When an ordered monolayer of the carboxylic acid C19H38O2 (R-COOH → RCOO* + H*, R = octadecyl, H* on a surface anion) on α-Al$_2$O$_3$ (surface orientation (0001), no adsorbates) (molecular coverage 2.56 nm⁻², 1 per periodic cell) is calculated with optB88-vdW on rev-vdW-DF2 geometries (remark: this kind of calculation missed its lab check; such changes were mostly too negative), the WF shift vs. uncoated substrate (flat-band vacuum-level step) is -0.93 eV.
When an In atom (bonded to 5 O at 2.05 to 2.39 Å) in am-In$_2$O$_3$ (sample 6, generated by quenching, no defect introduced) is calculated with LAK on r²SCAN geometries (remark: such values missed their lab check, which had only other elements; a learned potential made the glass), the C_Q(¹¹⁵In) is -301 MHz.
When interstitial H in amorphous In-Sn oxide (In:Sn = 5:1) (Fermi level at the conduction band minimum, against ½H2) is calculated with HISS (remark: a learned potential made the glass; not checked against measurements; some of its traps are shallow in r2SCAN, and may ionise in a larger cell), the σ(E$_f$) over sites, q = -1 is 0.62 eV.
When a Zn atom (bonded to 4 O at 1.91 to 2.10 Å) in a-Ga-Zn-O (cation ratio Ga:Zn = 1:5) (sample 6, generated by quenching, no defect introduced) is calculated with LAK on r²SCAN geometries (remark: such values missed their lab check; a learned potential made the glass), the C_Q (e²qQ/h) of ⁶⁷Zn is 19.3 MHz.
We ran r²SCAN+rVV10 on wurtzite ZnO doped with Sc (12.5% of cation sites), charge-compensated by cation vacancies (6.25% of cation sites) (zero pressure, single Zn$_{39}$Sc$_6$O$_{48}$ SQS realization, uniform (no nucleation or domain walls) switching through the layered hexagonal structure) (remark: not checked against measurements) and found that its ferroelectric switching barrier is 42.9 meV per formula unit and its ΔE between final and initial polarization states, E$_{final}$ − E$_{initial}$, with dopants kept on their original sites is 14.2 meV per formula unit.
We ran r2SCAN on Pd interstitial migration in MoN (space group Pnma) (axes b < c < a) and found that its Bader charge on Pd at the saddle point is 0.01 e, its m_Pd at the TS is 0 μ_B, its relaxation volume at the saddle point is 24.1 Å^3, its minimum Pd-N distance at the transition state is 1.86 Å and its minimum Pd-Mo distance at the transition state is 2.23 Å.
We ran DD-PBE0 on HSE06 geometries on C on B's site next to interstitial H in BN (space group F-43m) (charge +1, spin 1/2, about C3v symmetry, nucleus: C with 1 H at 1.27 Å and 3 N at 1.44 Å, part of the defect and with the most spin) and found that its ¹³C Fermi contact term a is 142 MHz, its axial component b of the carbon-13 hyperfine tensor (A∥ = a + 2b) is 72.3 MHz and its Voronoi spin population of the atom is 0.457 electrons.
We ran HSE06 on a pair made of a Mg substitutional on Si and a Mg substitutional on Si in low quartz (SiO$_2$) (charge -1, spin 1/2, about C1 symmetry, nucleus: Si with 4 O at 1.56 to 1.64 Å, 3.88 Å from the atom with the most spin) (remark: the isotropic part lacks core polarization) and found that its A$_{iso}$(²⁹Si) is -2.57 MHz and its ²⁹Si anisotropic hyperfine parameter b (with A∥ = a + 2b) is -0.59 MHz.
When CH$_3$N(CH)CH$_2$* dissociation to CH$_3$NCH$_2$* + CH* on NiAl(100)-Al is calculated with RPBE//rev-vdW-DF2 (remark: not checked against measurements), the reaction energy with each species adsorbed separately is -0.68 eV.
We ran r2SCAN on an O atom (bonded to 2 In and 2 Zn; 2.81 Å from the defect) at two interstitial H from a split H2 (charge 0; as one H on metal and a hydroxyl; the metals nearest to either H are Zn at 1.7 Å, In at 2.1 Å, In at 2.6 Å, In at 2.8 Å and In at 2.9 Å) in a-In-Zn-O (cation ratio In:Zn = 2:1) (remark: such values missed their lab check; a learned potential made the glass) and found that its ¹⁷O quadrupolar coupling constant C_Q is 2.70 MHz and its quadrupolar asymmetry is 0.38.
We ran HSE06 on Cu on Zn's site next to Na on Zn's site in wurtzite ZnO (space group P63mc) (charge -1, spin 1/2, about Cs symmetry, nucleus: Cu with 4 O at 1.86 to 2.00 Å, part of the defect and with the most spin) (remark: transition-metal guests' couplings missed their lab check; much of the isotropic part may be the PAW potential's error; the orbital term is left out, and may be large) and found that its Fermi contact contribution to the ⁶³Cu hyperfine coupling is -194 MHz.
When the recoil ejection of Zr from the surface of fluorinated monoclinic ZrO$_2$(001) with 7.5 bridging F per nm² (out-of-plane outward kick to Zr, surface bonds 4 Zr-O and 2 Zr-F, 1.14 Å below the highest atom, 1.07 nm² cell, T 0 K) is calculated with PBEsol on r²SCAN geometries (remark: not checked against measurements; the free atom's calculated spin isn't the real one's), the unrelaxed removal energy of neutral Zr (all atoms fixed) is 24.93 eV.
When the gas-phase dissociation CrO2(OH)(OiPr)⁻ → CrO(OH)(OiPr) + O⁻ is calculated with ωB97M-V//ωB97X-D3(BJ) (remark: not checked against measurements; the double hybrid and the other functionals disagree), the energy change on dissociation at 0 K is 5.40 eV.
When an O atom (bonded to 3 In and 1 Ga; 3.21 Å from the defect) at an O vacancy holding one H (charge +1; as H on metal; the missing O was bonded to 2 In and 2 Ga; nearest metals Ga at 2.0 Å, In at 2.0 Å, In at 2.2 Å, Ga at 2.5 Å and Ga at 3.7 Å) in a-In-Ga-O (cation ratio In:Ga = 2:1) is calculated with LAK on r²SCAN geometries (remark: such values missed their lab check; a learned potential made the glass), the ¹⁷O quadrupolar coupling constant C_Q is 2.03 MHz.
When vacancy-mediated migration of Cr in Ta$_2$C (space group P$\bar{3}$m1) (replacing tantalum, with a tantalum-site vacancy as its partner) is calculated with r2SCAN (remark: this method missed its lab check), the activation energy of diffusion at a fixed vacancy concentration is 2.96 eV.
We ran r2SCAN on InN (space group P6$_3$mc) (WZ, [2$\bar{1}$$\bar{1}$0] tension, other σ$_{ij}$ = 0) (remark: on a k-mesh that may miss the band edges) and found that its theoretical band-gap energy at 0% tensile elongation is 0.00 eV, its theoretical band-gap energy at 1% tensile elongation is 0.00 eV, its theoretical band-gap energy at 2.5% tensile elongation is 0.00 eV, its theoretical band-gap energy at 5% tensile elongation is 0.00 eV, its theoretical band-gap energy at 7.5% tensile elongation is 0.00 eV and its theoretical band-gap energy at 10% tensile elongation is 0.00 eV.